DFT results

HSE06 hybrid DFT gives the lutetium-vacancy pair (Lu_Hf–V_O) in baddeleyite-type HfO2 (charge-state-specific ground-state geometry) (remark: not checked against measurements) a relaxation volume (charge +1, Fermi level at the valence band top) of 3.6 Å³, a relaxation volume (charge +1, Fermi level at the conduction band bottom) of 3.7 Å³, a slope of the formation energy with tensile biaxial strain in the (001) plane (charge +1, Fermi level at the valence band top) of -39 meV/% and a slope of the formation energy with tensile strain under uniaxial stress along [100] (charge +1, Fermi level at the valence band top) of 1 meV/%.